Simulation summary

Within DD-PBE0 on HSE06 geometries, F on C's site in 3C-SiC (F-43m) (3C polytype, charge +2, spin 1/2, about C3v symmetry, nucleus: Si with 1 F at 1.82 Å and 3 C at 1.83 Å, 3.54 Å from the atom with the most spin) (remark: probably depends on the cell's size; the isotropic part lacks core polarization) is found to have an isotropic part of the ²⁹Si hyperfine tensor of -6.77 MHz and an anisotropic ²⁹Si hyperfine constant b (A∥ = a + 2b) of -5.46 MHz.
A silicon interstitial (Si_{i}) in Si (charge -1, spin 1/2, about C2v symmetry, nucleus: Si with 4 Si at 2.34 to 2.35 Å, 3.98 Å from the atom with the most spin, mean of 4 alike) was studied in HSE06 (remark: probably depends on the cell's size; sensitive to the k-mesh; the isotropic part lacks core polarization), where its isotropic part of the ²⁹Si hyperfine tensor equals -38.4 MHz and its anisotropic ²⁹Si hyperfine constant b (A∥ = a + 2b) equals -0.47 MHz.
Interstitial O next to interstitial O in alpha-quartz SiO2 (P3221) (charge -1, spin 1/2, about C1 symmetry, nucleus: Si with 5 O at 1.63 to 2.03 Å, 2.03 Å from the atom with the most spin) was studied in PBEsol on HSE06 geometries (remark: the isotropic part lacks core polarization), where its isotropic part of the ²⁹Si hyperfine tensor equals 4.53 MHz and its anisotropic ²⁹Si hyperfine constant b (A∥ = a + 2b) equals -0.85 MHz.
Within PBEsol on HSE06 geometries, a nitrogen vacancy (VN) in sinoite (Si2N2O) (charge -2, spin 1/2, about C1 symmetry, nucleus: Si with 1 O at 1.63 Å and 3 N at 1.72 to 1.74 Å, 5.13 Å from the atom with the most spin) (remark: the isotropic part lacks core polarization) is found to have an isotropic part of the ²⁹Si hyperfine tensor of -49.3 MHz and an anisotropic ²⁹Si hyperfine constant b (A∥ = a + 2b) of -1.72 MHz.
A nitrogen interstitial (N_{i}) in beta-Si3N4 (#176) (charge -2, spin 1/2, about C1 symmetry, nucleus: Si with 5 N at 1.75 to 1.89 Å, 1.83 Å from the atom with the most spin) was studied in DD-PBE0 on HSE06 geometries (remark: this charge is never the stable one; the isotropic part lacks core polarization), where its isotropic part of the ²⁹Si hyperfine tensor equals 11.6 MHz and its anisotropic ²⁹Si hyperfine constant b (A∥ = a + 2b) equals -2.66 MHz.